First-principles data

an interstitial O2 molecule in amorphous In-Ga oxide (In:Ga = 1:5) | hybrid DFT (HSE06) (remark: a learned potential made the glass; not checked against measurements, and a related check on crystals missed) | standard deviation over sites beside voids of the transition level (0/-2) 0.14 eV | standard deviation over sites beside voids of the transition level (0/-1) 0.31 eV | standard deviation over sites beside voids of the transition level (-1/-2) 0.12 eV
interstitial O2 in an amorphous In–Ga–Zn oxide with atomic ratio In:Ga:Zn = 1:4:1 | hybrid DFT (HSE06) (remark: a learned potential made the glass; not checked against measurements, and a related check on crystals missed) | standard deviation over sites beside voids of the transition level (0/-2) 0.22 eV | standard deviation over sites beside voids of the transition level (0/-1) 0.35 eV | standard deviation over sites beside voids of the transition level (-1/-2) 0.29 eV